Calculated properties

Formula & Case & Method & Remark & Computed bandgap (counting any defect levels) [eV] \\
\hline
layered hexagonal AlN doped with 25 cat% Lu, held flat & stress-free, one quasi-random Al36Lu12N48 cell & HSE06 on r2SCAN+rVV10 geometries & this method missed its lab check & 3.0 \\